First-principles data

With r2SCAN+rVV10, we obtain for the etch step (*Ge)GeF3 + HF(g) → *GeH + GeF4(g) (HF breaking the last Ge-Ge back bond) on H-Ge(111) surface with each top Ge atom singly terminated (simulation box with 1.25 nm² in-plane area) a Ge-F distance at the transition state (a bond that the reaction forms) of 1.93 Å, a Ge-H distance at the transition state (a bond that the reaction forms) of 1.78 Å, a fluorine–hydrogen separation in the transition state for the bond that breaks of 1.36 Å, a TS bond distance of the Ge–Ge bond cleaved in the reaction of 2.73 Å and a ν_imag(TS) (lower bound) of 903 cm^-1.